Simulation summary

NbWMo2Se8 (Imm2), Vac_Se^{×} (site 4 of 4), calculated in a cell of 24 atoms
functional: rVV10
remark: doubtful: the average over energy may be far from the value at the Fermi level itself, and can even change the other way
density of states within about 0.4 eV of the Fermi energy: 0.208 states/eV per atom